First-principles data

compound & space group & system & functional & remark & result \\
\hline
(111)-oriented bixbyite Y$_2$O$_3$ with a clean surface & - & reaction Y* + 3 CF3COOH(g) → Y vacancy holding 3 H + Y(CF3COO)3(g) at a top Y atom (originally bonded to 5 O), lateral cell area of 1.94 nm² & r2SCAN+rVV10 & this method missed its lab check on which materials etch & overall reaction energy per atom removed -0.98 eV \\
hexagonal La$_2$O$_3$ & - & zirconium dopant on a lanthanum site, charge 0, spin 1/2, about Cs symmetry, nucleus: Zr with 5 O at 2.06 to 2.17 Å, part of the defect and with the most spin & DD-PBE0 on HSE06 geometries & not checked against measurements; this charge is never the stable one & quadrupole coupling eQVzz/h of ⁹¹Zr -66.9 MHz \\
Ge(111):H (1 H per top Ge) & - & etch step (*Ge)GeH2Cl + H2O(g) → *GeH + GeH2Cl(OH)(g) (H2O breaking the last Ge-Ge back bond), periodic slab with a lateral area of 1.25 nm² & transition-state theory on HSE06-D3(BJ)//r2SCAN+rVV10 with a ωB97M-V cluster correction & r2SCAN+rVV10 missed its lab check on barriers & log10 of the rate of crossing the barrier in s⁻¹ (from the gas at 1 Torr, per free site, 25 °C) -24.5; log10 of the rate of crossing the barrier in s⁻¹ (from the gas at 1 Torr, per free site, 250 °C) -13.2; log10 of the rate of crossing the barrier in s⁻¹ (from the gas at 1 Torr, per free site, 600 °C) -7.1; log10 of the rate constant of crossing the barrier in s⁻¹ (from the adsorbed state, 25 °C) -18.4; log10 of the rate constant of crossing the barrier in s⁻¹ (from the adsorbed state, 250 °C) -6.0 \\
alpha-As2Te3 & C2/m & K on As's site, on the 4i site with 3 Te neighbours at a mean 2.67 Å, in the growth that favours it most, with chemical potentials relative to the elements of -2.15 eV for K and 0 eV for As & r2SCAN+rVV10 with HSE06 band edges & a lower state may be missing; not checked against measurements & formation energy with Fermi level at valence band top (charge -2) 1.74 eV; formation energy with Fermi level in mid gap 0.98 eV \\
Ni(CH$_2$CHCH)(a) → Ni(a) + CH$_2$CHCH(a) on the Ni$_2$Al$_3$(10-11) surface terminated by Al & - & - & optB88-vdW//rev-vdW-DF2 & this method puts whole depositions too far uphill & reaction energy (each species adsorbed separately) 0.13 eV \\
bare, unpassivated (110) In$_{0.5}$Ga$_{0.5}$As & - & F atom (in F3S, which has no bond to the surface; bonded to S; F-S 1.57 Å; one of 2 alike) of reacted SF6 (split into F3S (with no bond to the surface), F (on In), F (on As) and F (on Ga)), areal coverage of 0.69 per square nanometer & r2SCAN on r2SCAN+rVV10 geometries & the alloy is an ordered stand-in; other products may be lower & Bader charge of F (ground state) -0.66 e; range of the initial-state F 1s shifts over the like atoms (highest less lowest) 0.34 eV \\
AlNb$_3$ & Pm-3n, cubic & unsupported 0.64-nm-thick nanosheet with (110) faces, made, 7-atomic-layer slab, both surfaces Nb-terminated, unrelaxed spacing of 0.92 Å to the subsurface Al layer, T = 300 K, transport along [001] & PBEsol on rescaled r2SCAN geometries & not checked against measurements & ballistic conductance per width 3.89 G₀/nm; ballistic conductance per cross-sectional area 0.472 ×10¹⁵ S/m²; ratio to the bulk's ballistic conductance per area 0.488; ratio to the bulk's conductivity (at the same constant relaxation time) 0.512 \\
reaction Ir(hfac)(CO)2* → Ir(hfac)(CO)* + CO* on Ir(111) precovered with 4.3 C2H5 per nm² & - & 1.61 nm² cell, hfac: hexafluoroacetylacetonate & harmonic transition-state theory on RPBE//rev-vdW-DF2 & may be too fast, as any rise to the separated fragments isn't counted; the reactant is unbound in this method, so this means little & log10 of the forward rate constant in s⁻¹ (200 °C) 9.9; log10 of the forward rate constant in s⁻¹ (300 °C) 10.5; log10 of the forward rate constant in s⁻¹ (400 °C) 10.9 \\
Al$_2$Pt & Fm-3m, cubic & vacancy-mediated migration of magnesium, Al-site substitutional–vacancy pair, vacancy also on the Al site & PBEsol on r2SCAN geometries & the same calculation in r2SCAN missed its lab check & activation energy of diffusion at a fixed vacancy concentration 0.84 eV \\
bare, siloxane-bridged (0001) surface of α-quartz SiO$_2$ & - & reaction ZrCp(NMe2)3 → Zr(C5H5)(NMe2)2* + NMe2* (dissociative adsorption), periodic cell with a 1.44 nm² cross section & HSE06-D3(BJ)//r2SCAN+rVV10 & another bond may react more easily; may be largely strain; one edge is a state of the slab's back & calculated gap of the thin slab with its surface states (with the products adsorbed) 4.18 eV \\
AlN(10-10), with one F on each top Al and one H on each top N & - & Cl atom (in BCl2; bonded to B; one of 2 alike) of reacted BCl3 (split into BCl2F (with F from the slab, with no bond to the surface) and Cl (on Al)), areal coverage of 1.08 per square nanometer & HSE06 ΔSCF on r2SCAN+rVV10 geometries & its lab check passed, but had no case like this; other products may be lower & core-level Cl 2p3/2 binding energy (from the vacuum level of the adsorbate-free surface, calibrated to one measured line) 206.45 eV \\
monoclinic ZrO2 & P21/c & Cr on Zr's site, charge -2, spin 2, about C1 symmetry, nucleus: Zr with 7 O at 2.05 to 2.32 Å, 3.52 Å from the atom with the most spin & HSE06 hybrid DFT & hardly checked against measurements for such a metal; the isotropic part is numerically unsure by about 3 MHz; the isotropic part lacks core polarization & principal ⁹¹Zr hyperfine value (smallest in size) -0.70 MHz; principal ⁹¹Zr hyperfine value (middle in size) -0.79 MHz; principal ⁹¹Zr hyperfine value (largest in size) -1.28 MHz \\
amorphous In-Ga-Zn-O (In:Ga:Zn = 1:4:1) & - & O atom (bonded to 2 Ga and 1 Zn; 3.06 Å from the defect) at an O vacancy (charge +2; the missing O was bonded to 1 In, 1 Ga and 1 Zn; nearest metals Zn at 2.2 Å, In at 2.4 Å, Ga at 2.7 Å, Ga at 3.2 Å and Ga at 3.8 Å) & r2SCAN meta-GGA & not checked against measurements; a learned potential made the glass; without the cell's charged background, about 0.2 eV higher per unit of positive charge; with the core hole its sign may differ & initial-state O 1s binding-energy shift (relative to its element's mean in the defect-free film) -0.06 eV; initial-state O 1s binding-energy shift (relative to the same atom without the defect) 0.24 eV \\
baddeleyite-type HfO$_2$ & - & indium dopant on a hafnium site complexed with a lanthanum dopant on a hafnium site, charge -1, spin 1/2, about C1 symmetry, nucleus: Hf with 7 O at 2.05 to 2.21 Å, 2.18 Å from the atom with the most spin & HSE06 hybrid DFT & this charge is never the stable one & net spin on the atom (in its Voronoi cell) -0.006 electrons; net p spin on the atom (in its PAW sphere) -0.001 electrons; net d spin on the atom (in its PAW sphere) -0.005 electrons \\
Be-substituted wurtzite ZnO (25% cation-site substitution) & - & (0001) film with ε$_{xx}$ = ε$_{yy}$ = +2% in the film plane, one Zn$_{36}$Be$_{12}$O$_{48}$ SQS supercell, all dipoles reversed together via the layered hexagonal structure & r2SCAN+rVV10 & not checked against measurements & switching barrier 180.1 meV per formula unit; energy of the reversed state relative to the start, with the dopants left in place -2.8 meV per formula unit; spontaneous polarization (half the charge switched along c) 84.5 μC/cm² \\
oxidation of Si(SiH$_3$)$_2$(OH)-H at its Si-H bond by H$_2$O$_2$ with F⁻ ions in aqueous solution (cluster model of Si) & - & +3 explicit H2O, [preassociated etchant] = 1 M, stepwise oxidation & ωB97M-V/SMD//B3LYP-D4 & this method missed its lab check & electronic energy of the reactant complex relative to the separated reactants -40.9 kJ/mol; electronic energy of the first transition state relative to the separated reactants (Si-O forms and H transfer) 2.0 kJ/mol; electronic energy of the intermediate relative to the separated reactants (adduct) -2.2 kJ/mol; electronic energy of the second transition state relative to the separated reactants (H-O forms, Si-H breaks, O-O breaks and H transfer) 51.2 kJ/mol; electronic energy of the product complex relative to the separated reactants -483.9 kJ/mol \\
wurtzite GaN & P63mc & Ca on Ga's site next to Mn on Ga's site, charge +1, spin 1, about Cs symmetry, nucleus: Mn with 4 N at 1.73 to 1.83 Å, part of the defect and with the most spin & r2SCAN on HSE06 geometries & not checked against measurements & quadrupole coupling eQVzz/h of ⁵⁵Mn 16.7 MHz \\
uncoated rutile-phase GeO$_2$(110) & - & ordered monolayer of the sulfonic acid C10H5F17O3S (R-SO3H → RSO3* + H*, R = 1H,1H,2H,2H-perfluorodecyl, H* on a surface anion) & r2SCAN+rVV10 on rev-vdW-DF2 geometries & not checked against measurements; sensitive to the slab's thickness; a small difference, which magnifies errors & reaction energy per added molecule (on going from 2.24 to 2.80 per nm², negative if favourable) -3.5 eV; reaction energy per added molecule (on going from 2.80 to 3.74 per nm², negative if favourable) -1.7 eV \\
β-Si3N4(0001) with 6.0 NH2 and 6.0 NH per nm² & - & band of the symmetric N-C stretch of CH3 bonded to N (one mode per cell) at the reacting site after the step N-H* + Mo(NtBu)2(NMe2)2 → N-Mo(NtBu)2(NMe2)* + HNMe2, 1.5 nm² cell & r2SCAN+rVV10 & not checked against measurements; the product may have lower forms & infrared intensity (per cell, field normal to the surface) 0.4 km/mol \\
Hf$_{0.5}$Zr$_{0.5}$O$_2$ in the polar orthorhombic Pca2_1 structure with Ca replacing 3.12% of the cations and O vacancies on 1.56% (compensating) and 1.56% (uncompensated) of the O sites & - & σ = 0, Zr$_{16}$Hf$_{15}$CaO$_{62}$ SQS (one configuration), monodomain, direction 1 = longest axis, direction 3 = +P defined from the fluorite structure & r2SCAN+rVV10 & - & clamped-ion piezoelectric constant e33 0.60 C/m²; internal-strain part of the piezoelectric constant e33 -1.72 C/m²; clamped-ion elastic constant C33 430 GPa \\
elementary step (CH$_3$)$_3$CNH$_2$* → CH$_3$C(CH$_2$)(CH$_3$)NH$_2$* + H* on CO-covered Rh(111) with 7.9 preadsorbed CO per nm² & - & simulation cell of 1.01 nm² in the surface plane & optB88-vdW//rev-vdW-DF2 & the same calculation in rev-vdW-DF2 missed its lab check on clean surfaces' barriers & activation barrier from the adsorbed reactant 0.80 eV; energy of the transition state less that on the clean surface, both relative to the gas -0.31 eV \\
amorphous indium-zinc oxide (1:2 In:Zn) & - & Zn atom (bonded to 4 O; to 5 O without the defect; 2.33 Å from the defect) at an O vacancy holding one H (charge +1; as H on metal; the missing O was bonded to 2 In and 2 Zn; nearest metals Zn at 1.9 Å, In at 2.0 Å, Zn at 2.3 Å, In at 2.4 Å and Zn at 3.3 Å) & r2SCAN meta-GGA & such values missed their lab check; a learned potential made the glass & quadrupole coupling C_Q of ⁶⁷Zn 20.0 MHz; field-gradient asymmetry η 0.36 \\
F-for-O substitution in amorphous Ga-Zn oxide with 5 Ga to every 1 Zn & - & on a threefold-coordinated O site with Ga neighbors at 1.81, 1.87 and 1.96 Å in the pristine host & HISS & a learned potential made the glass; not checked against measurements; one site in one model & Fermi level, counted upwards from the conduction band minimum, at which the ion takes two electrons and parts into a neutral O vacancy and a distant ion (charge +1) -0.45 eV \\
bare Mo(110) surface & - & ordered monolayer of the phosphonic acid C7H9O3P (R-PO(OH)2 → RPO3H* + ½ H2, R = benzyl), coverage 4.09 molecules nm⁻², 2 per surface cell & optB88-vdW on rev-vdW-DF2 geometries & this kind of calculation missed its lab check; such changes were mostly too negative; noisy by about 0.05 eV & change in work function on coating -1.77 eV \\
β-Ga$_2$O$_3$ & C2/m, monoclinic & strontium dopant on a gallium site, charge 0, spin 1/2, on the Ga site with 6 O at a mean 2.00 Å, about C1 symmetry, nucleus: O with 3 Ga at 1.86 to 2.05 Å, 2.38 Å from the atom with the most spin & r2SCAN on HSE06 geometries & a lower, rearranged state exists; in a test radical the isotropic part was over 25% off the all-electron value & isotropic ¹⁷O hyperfine coupling a -75.7 MHz; axial ¹⁷O hyperfine coupling b (A∥ = a + 2b) -51.8 MHz \\
gas-phase ion-pair formation e⁻ + InMe2(iPr-amd) → InMe(iPr-amd)⁺ + CH3⁻ + e⁻ & - & iPr-amd: N,N'-diisopropylacetamidinato & r2SCAN-D4//ωB97X-D3(BJ) & not checked against measurements & thermochemical threshold energy at 0 K 8.01 eV \\
bare tetragonal SrTiO3(001), TiO2-ended & - & ordered monolayer of the sulfonic acid C18H38O3S (R-SO3H → RSO3* + H*, R = octadecyl, H* on a surface anion), coverage 3.3 molecules nm⁻², 1 per surface cell & rev-vdW-DF2 & this kind of calculation missed its lab check & monolayer thickness (from the uncoated surface's top atom to the molecules', not counting H) 16.1 Å \\
amorphous In-Zn oxide (In:Zn = 1:3) & - & In atom (bonded to 5 O at 2.11 to 2.19 Å), defect-free, quenched sample 6 & LAK on r2SCAN geometries & such values missed their lab check, which had only other elements; a learned potential made the glass & quadrupole coupling C_Q of ¹¹⁵In 225 MHz \\
amorphous indium-zinc oxide (5:1 In:Zn) & - & O atom (bonded to 3 In and 1 Zn; 3.66 Å from the defect) at an O vacancy holding one H (charge +1; as H on metal; the missing O was bonded to 2 In and 2 Zn; nearest metals Zn at 1.9 Å, In at 2.2 Å, In at 2.3 Å, Zn at 2.7 Å and In at 3.8 Å) & r2SCAN meta-GGA & such values missed their lab check; a learned potential made the glass & quadrupole coupling C_Q of ¹⁷O 1.50 MHz; field-gradient asymmetry η 0.64 \\
H-saturated Si(100)-2×1 (two H per dimer, one on each Si) & - & reaction Si-H* + AlMe2Cl → Si-Me* + AlHMeCl (ligand's swap with surface hydrogen), periodic cell with a 1.18 nm² cross section & transition-state theory on rev-vdW-DF2//r2SCAN+rVV10 & not checked against measurements & log10 of the rate of crossing the barrier in s⁻¹ (from the gas at 1 Torr, per free site, 100 °C) -7.5; log10 of the rate of crossing the barrier in s⁻¹ (from the gas at 1 Torr, per free site, 200 °C) -6.0; log10 of the rate of crossing the barrier in s⁻¹ (from the gas at 1 Torr, per free site, 300 °C) -5.0; log10 of the rate of crossing the barrier in s⁻¹ (from the gas at 1 Torr, per free site, 400 °C) -4.3; log10 of the rate constant of crossing the barrier in s⁻¹ (from the adsorbed state, 100 °C) -3.0; log10 of the rate constant of crossing the barrier in s⁻¹ (from the adsorbed state, 200 °C) 0.0 \\
SiH$_2$Cl$_2$* scission to SiH$_2$Cl* + Cl* on Si-terminated RhSi (011) (MnP structure type, axis convention b < a < c) precovered by 10.1 F nm⁻² & - & simulation cell of 1.58 nm² in the surface plane & rev-vdW-DF2 & this method missed its lab check on clean surfaces' barriers; the layer has a lower arrangement that the search missed; the surface itself rearranges; counts from the reactant's rearranged layer; the top may be too high, as its layer is in a higher form than the reactant's; may include a further rebuilding of the surface; any barrier to entering the layer is left out; only an estimate, as no saddle converged & energy of the transition state relative to the gas-phase reactant 0.02 eV \\
substitutional Si_(1−x)Zn_x (Fd-3m, x = 3.12%, [Zn] = 1.5×10²¹ cm⁻³) & - & periodic dopants in charge state q = 0, undoped lattice parameters from r2SCAN & r2SCAN meta-GGA & the same calculation in HSE06 missed its lab check & change from spin-orbit coupling in the optical effective mass (undoped host with as many holes in rigid bands) 1 % \\